Computed values

vdW-DF-cx gives YScSb in P4/nmm a density of states within about 0.2 eV of the Fermi energy of 0.866 states/eV per atom.